Calculated properties

PBE run on LaCeCu2Sn2 (P-6m2), 2 + 2 superlattice (remark: doubtful: it includes the strain energy of another functional's geometry) finished: formation energy = -0.52 eV/atom
LDA run on VSSe, two-dimensional structure, two layers, parallel, Se over Se finished: magnetic moment = 0.11 μB/atom
PBEsol run on Pb3CdSe4 (R-3m) finished: volume = 26.8 Å³/atom
PBEsol run on PdNiGe2 (Pmn2_1) finished: volume = 14.6 Å³/atom